{"formula": "rhombohedral SbBN2", "sg": "R3m, no. 160", "case": "-0.8% biaxial strain in the (0001) plane", "xc": "PBEsol", "average volume per atom [A^3/atom]": 10.4}
{"formula": "2H-gallium(III) antimonide", "xc": "PBEsol", "average volume per atom [A^3/atom]": 28.5}
{"formula": "rhombohedral YAlSe3", "sg": "R-3c, no. 167", "xc": "PBEsol", "average volume per atom [A^3/atom]": 22.3}
{"formula": "AlW", "sg": "Cmmm", "xc": "LDA", "average volume per atom [A^3/atom]": 14.8}
{"formula": "Nb2W2Mo", "sg": "C2/m", "xc": "PET-OMAD-S (machine-learned potential)", "average volume per atom [A^3/atom]": 16.3}
{"formula": "tetragonal TaW2Cr2", "sg": "I4/mmm, no. 139", "xc": "LDA", "average volume per atom [A^3/atom]": 14.1}
{"formula": "zinc-blende AlP", "sg": "F-43m", "xc": "CHGNet 0.3.0+D3(BJ) (machine-learned potential)", "average volume per atom [A^3/atom]": 20.2}
{"formula": "orthorhombic ZrMoP2", "sg": "Imm2, no. 44", "case": "+0.5% uniaxial strain along [001]", "xc": "optB88-vdW", "average volume per atom [A^3/atom]": 16.7}
{"formula": "tetragonal ScGaN2", "sg": "P4/mmm, no. 123", "case": "at 6 GPa", "xc": "SevenNet-0 (machine-learned potential)", "average volume per atom [A^3/atom]": 10.5}
{"formula": "tetragonal TaNbO5", "sg": "I4mm, no. 107", "case": "at 8 GPa", "xc": "PET-OMAD-S (machine-learned potential)", "average volume per atom [A^3/atom]": 17.8}
{"formula": "CdZnTe2", "sg": "P-4m2", "case": "+2.4% biaxial strain in the (110) plane", "xc": "PBEsol", "average volume per atom [A^3/atom]": 31.4}
{"formula": "Ta2TiSi6", "sg": "C222", "case": "-3% uniaxial strain along [010]", "xc": "PBEsol", "average volume per atom [A^3/atom]": 13.8}